Computed values

At the r2SCAN level, Al-site Mn at the [1$\bar{1}$0] symmetric tilt Σ3 (112) grain boundary in CsCl-type RhAl (one solute atom per 0.87 nm²) (remark: not checked against measurements) shows a solute segregation energy to the energetically preferred site from a substitutional site in bulk RhAl (negative if bound) of -0.04 eV.
According to CCSD(T)//ωB97X-D3(BJ), the gas-phase dissociative electron attachment e⁻ + BHMe → BH⁻ + CH3 (remark: not checked against measurements) has a thermochemical threshold E$_{th}$(0 K) of 3.32 eV.
According to r2SCAN+rVV10, the reaction O-H* + RuO4 → O-RuO3(OH)* on amorphous Si$_2$N$_2$O (1.7 NH$_2$/nm², 3.4 OH/nm², 3.4 NH/nm²) (1.18 nm² cell) (remark: this method missed its lab check on barriers; an electron probably moves on adsorption; its edge-sharing tetrahedra may be unusually reactive; one patch of a glass that a learned potential made; the slab has a lower form) has a barrier height measured from the adsorbed state of 1.09 eV.
According to r2SCAN+rVV10, SiF$_4$ on chlorinated r-TiO$_2$(110) with terminal and bridging Cl densities of 2.6 and 2.6 nm⁻² (coverage 0.87 per nm², intact) (remark: at best metastable, as a reacted form is lower in r2SCAN+rVV10) has a Bader charge on the adsorbate (net, positive for electron loss) of -0.02 e and a shift in the local vacuum level above the surface upon adsorption of -0.28 eV.
According to HSE06 on r2SCAN geometries, an O atom (bonded to 3 In; 3.08 Å from the defect) at interstitial H (charge +1; as a hydroxyl; nearest metals In at 2.5 Å, In at 2.7 Å, In at 2.8 Å, Zn at 2.8 Å and In at 2.9 Å) in non-crystalline In–Ga–Zn oxide with [In]:[Ga]:[Zn] = 2:1:2 (remark: such values missed their lab check; a learned potential made the glass; includes a lasting rearrangement of the glass; the sign means little, as η is near 1) has a C_Q(¹⁷O) of 4.45 MHz.
At the PBEsol on r2SCAN+rVV10 geometries level, a free-standing (101) film of 8 cation layers cut from polar orthorhombic (Pca21) HfO2 (polar axis c, with 1 × (O replaced by NH) on each face per 36 Å² cell) (remark: not checked against measurements; includes the effect of the field from its faces' net charge; it may have no barrier to the lower form; only metastable) shows an area-normalized excess energy ΔE/2A (average of both faces, relative to the crystal and free NH$_3$ and H$_2$O at 0 K) of 2.329 J m⁻², a relative energy (references: monoclinic P21/c bulk, free NH$_3$ and free H$_2$O, 0 K) of 721.3 meV per cation and an energy per O-to-NH exchange on the clean film by reaction with NH$_3$ and loss of H$_2$O (products minus reactants) of 0.816 eV.
According to r2SCAN, C$_{\mathrm{O}}$ in β-Ga$_2$O$_3$ (charge 0, at a 3-fold site of O, Cs symmetry) has a C-O bond distance at the defect site of 1.621 Å and a net μ$_{spin}$ of 0 Bohr magnetons.
According to rev-vdW-DF2, 2-atom Ti cluster on CH$_3$-covered Si(111) with full coverage of one CH$_3$ on each top-layer Si atom (lowest form found, unreacted with the surface) (remark: the same calculation in r2SCAN+rVV10 missed its lab check; an atom lies within the surface; may include a change of the surface itself; rests on an intact structure that is metastable against reacting with the surface; the flat form isn't level) has an energy per atom to break the cluster up completely into isolated adatoms on the surface of -0.27 eV and a single-atom removal energy, referenced to an isolated adatom on the surface of -0.53 eV.
At the harmonic transition-state theory on optB88-vdW//rev-vdW-DF2 level, the reaction Mo((CH3)3CN)2Cl2* + Zn(C2H5)2* → Mo((CH3)3CN)2Cl* + Zn(C2H5)2Cl* on Mo(110) (remark: the same calculation in rev-vdW-DF2 missed its lab check on barriers; close to its periodic image, so may depend on the cell's size; the barrier may be far too high, as the path may not begin at the reactant's lowest pose; only an estimate, as no saddle converged; a reactant or product has no intact minimum) shows a log10 k$_{fwd}$ (s⁻¹ per site, unit coverages) at 200 °C of -2.0, a log10 k$_{fwd}$ (s⁻¹ per site, unit coverages) at 300 °C of 0.2 and a log10 k$_{fwd}$ (s⁻¹ per site, unit coverages) at 400 °C of 1.8.
According to optB88-vdW//rev-vdW-DF2, CH$_3$CH$_2$CH$_2$CH on Si-terminated HfSi(210) (b < c < a setting) (remark: the same calculation in rev-vdW-DF2 missed its lab check) has an energy of formation from CH$_4$(g) and H$_2$(g) of 2.07 eV.
At the harmonic transition-state theory on rev-vdW-DF2 level, the reaction Ru(chd)(CO)3* → Ru(cyclo[CH2CHCHCHCHCH])(CO)3* + H* on Ru/Si-terminated CsCl-type RuSi(110) (chd: 1,3-cyclohexadiene) (remark: this method missed its lab check on barriers; the barrier may be too low, as DFT didn't follow the whole path) shows a 200 °C forward rate constant, log10(k/s⁻¹) of 4.8, a 300 °C forward rate constant, log10(k/s⁻¹) of 6.3, a 400 °C forward rate constant, log10(k/s⁻¹) of 7.4, a log₁₀(k_−1/s⁻¹), reverse step, per site with θ = 1 for each reacting adsorbate, T = 300 °C of -3.5 and a log₁₀ of the surface reaction probability per collision from the gas phase at 300 °C of -5.9.
According to a mean-field microkinetic model on RPBE//rev-vdW-DF2 (worse than guessing on published processes), thermal ALD of Ru on Ru(0001) from alternating pulses of ruthenocene (RuCp2) and CH$_3$CH(CH$_3$)OH (doses: 10 Pa for 2 s then 100 Pa for 10 s, with 5 s purges) (remark: this model missed its lab check; the model has no sink for the precursor's carbon, so any that stays limits growth; no growth of Ru; that may be false, as this functional puts deposition too far uphill) has a net areal density of Ru atoms added per cycle at 100 °C of 0.00 atoms/nm², a net areal density of Ru atoms added per cycle at 200 °C of 0.00 atoms/nm², a net areal density of Ru atoms added per cycle at 300 °C of 0.00 atoms/nm² and a net areal density of Ru atoms added per cycle at 400 °C of 0.00 atoms/nm².
According to PBEsol ΔSCF on HSE06 geometries, an O atom (bonded to 3 Al at 1.77 to 2.01 Å; 4.1 Å from the defect's centre; 4.1 Å into the amorphous Al2O3 from the interface) at an O vacancy (charge +2; 5.2 Å into the amorphous Al2O3 from the interface) in a stack of amorphous Al$_2$O$_3$ film on amorphous InGa$_3$Zn$_2$O$_8$ (remark: atoms' shifts narrowly missed their lab check; one small model of the interface) has an O 1s BE shift vs. the same atom without the defect of 1.83 eV, an initial-state contribution to the O 1s core-level shift relative to the same atom without the defect of 1.77 eV and a final-state component of the O 1s CLS vs. the same atom in the defect-free cell of 0.06 eV.
According to optB88-vdW//r2SCAN+rVV10, the reaction O-H* + Mo(MeCp)(CO)2(NO) → O-Mo(CO)2(NO)* + MeCpH (Mo(MeCp)(CO)2(NO) = dicarbonyl(methylcyclopentadienyl)(nitrosyl)molybdenum) at a full inhibitor layer of (dimethylamino)trimethylsilane (bound by SiMe3(NMe2) + H* → SiC3H9* + C2H7N; 2.7 per nm²) on amorphous Al2O3 with 7.2 OH per nm² (1.11 nm² cell) (remark: not checked against measurements; from a constrained structure, not a true saddle; one patch of a glass that a learned potential made; the slab has a lower form) has a transition-state energy relative to the separated reactants of 1.52 eV, a barrier height measured from the adsorbed state of 2.46 eV and an inhibitor-induced shift in transition-state energy (inhibited minus uninhibited surface, each at its best site) of 1.52 eV.
At the RPBE level, the clean Ti-terminated TiN(111) surface with an adsorbed Cu_6 cluster (lowest form found, unreacted with the surface) (remark: the same calculation in r2SCAN+rVV10 missed its lab check; a larger cell may hold a lower, longer shape; the program warned about an electronic state; the slab's magnetism may be an artefact) shows a single-atom removal energy, referenced to an isolated adatom on the surface of 0.24 eV.
According to HSE06, an O vacancy with added N near the interface of amorphous SiO2 on amorphous InGaZnO4 (model 2) (2.3 Å into the amorphous InGaZnO4 from interface 1) (remark: one site in one model; the glass itself may hold the carrier; includes a wider rearrangement of the stack; an unsure charge correction; this method missed its lab check) has an E$_t$ − E$_v$ (+3/+2), a-InGaZnO$_4$ of 0.92 eV.
At the PBEsol level, (Sc, Ta):ZrO$_2$, antipolar orthorhombic Pbca, Sc/(all cations) = 6.25%, Ta/(all cations) = 6.25% (stress-free, one quasi-random Zr28Sc2Ta2O64 cell) (remark: not checked against measurements) shows a relative energy (polar Pca2_1 phase = 0) of -10.4 meV per formula unit.
According to r2SCAN, HfO$_2$ in the tetragonal P42/nmc phase with 6.25% lutetium and 6.25% tantalum substitution on the cation sublattice (stress-free, one quasi-random Hf28Lu2Ta2O64 cell) (remark: the same calculation in r2SCAN+rVV10 missed its lab check; the tetragonal cell is distorted, and is tetragonal only on average; functionals disagree widely) has a mean static dielectric constant at fixed strain of 67.0, a lowest principal static dielectric constant at constant strain of 19.7, an intermediate principal low-frequency dielectric constant at constant strain, ionic plus electronic of 61.3 and a largest principal static dielectric constant at fixed strain of 119.8.
According to LDA, TiO$_2$ (rutile) ((111) film strained 25% of the way to the lattice of WO2, space group C2/c, the ideal rutile cell's axes a ≤ b, single domain at 0 K and fixed strain) (remark: the same calculation in r2SCAN+rVV10 missed its lab check; undoped rutile TiO2 comes out much too soft) has a lowest principal value of the static dielectric constant κ of 130, an intermediate principal value of the static permittivity tensor of 167 and a largest eigenvalue of the static dielectric tensor of 342.
According to transition-state theory on HSE06-D3(BJ)//r2SCAN+rVV10, the reaction O-H* + MoCl5 → O-MoCl4* + HCl on methylated amorphous SiO$_2$ with 2.8 Si-CH$_3$/nm² and 1.4 OH/nm² (model of SiOCH) (1.45 nm² cell, gas at 10 Pa) (remark: r2SCAN+rVV10 missed its lab check on sticking probabilities; one patch of a glass that a learned potential made; the slab may have a lower form) has an activation energy for reaction out of the adsorbed state from the Arrhenius equation at 250 °C of 0.51 eV, a log10 of the surface reaction rate constant relative to the adsorbed state, k in s⁻¹, T = 250 °C of 7.5, a log10 of the rate constant of the reverse reaction in s⁻¹ at 250 °C of 5.4 and a log10 of the reactive uptake coefficient at 250 °C of -2.6.
According to HSE06+D3(BJ), a dangling bond on twofold Hf-coordinated O with H added near the interface between amorphous HfO$_2$ and a WSe$_2$ monolayer (1.6 Å into the amorphous HfO2 from interface 1) (remark: one site in one model; a lower structure may be missing; not checked against measurements) has a passivation reaction energy (negative if exothermic) exchanging atoms with H2 molecules (Fermi level at mid-gap of monolayer WSe2) of -1.12 eV.
According to DD-RSH-CAM, Cd$_{\mathrm{La}}$ in hexagonal La$_2$O$_3$ (space group P$\bar{3}$m1) has a Cd–O nearest-neighbour bond length for charge +1 of 2.15 Å, an off-center distance of the Cd dopant, charge state +1 of 0.47 Å, a Cd–O nearest-neighbour bond length for charge -1 of 2.19 Å, an off-center distance of the Cd dopant, charge state -1 of 0.34 Å, a Cd–O nearest-neighbour bond length for charge -3 of 2.66 Å and an off-center distance of the Cd dopant, charge state -3 of 0.31 Å.
At the r2SCAN level, an O atom (neighbours Zn at 1.99 Å (which has 3 O), Zn at 2.00 Å (4 O), Zn at 2.03 Å (4 O), In at 2.10 Å (5 O); 3.02 Å from the defect) at interstitial H (charge -1; as H on metal; nearest metals Zn at 1.7 Å, Zn at 1.7 Å, In at 2.8 Å, Ga at 3.0 Å and Zn at 3.4 Å) in non-crystalline In–Ga–Zn oxide with [In]:[Ga]:[Zn] = 1:1:4 (remark: not checked against measurements; a learned potential made the glass; usually not the lowest form at this charge; without the cell's charged background, about 0.2 eV higher per unit of positive charge; with the core hole its sign may differ) shows an O 1s BE shift (initial state only) vs. mean O BE of the defect-free film of 0.14 eV and an initial-state contribution to the O 1s binding energy shift, referenced to the same atom with no defect present of 0.36 eV.
At the harmonic transition-state theory on rev-vdW-DF2 level, CCC(a) → C2(a) + C(a) on a tetragonal WSi$_2$(112) slab terminated by Si (remark: this method missed its lab check on barriers; the surface itself rearranges) shows a 200 °C forward rate constant, log10(k/s⁻¹) of -6.8, a 300 °C forward rate constant, log10(k/s⁻¹) of -3.3, a 400 °C forward rate constant, log10(k/s⁻¹) of -0.8 and a log₁₀(k_−1/s⁻¹), reverse step, per site with θ = 1 for each reacting adsorbate, T = 300 °C of 4.5.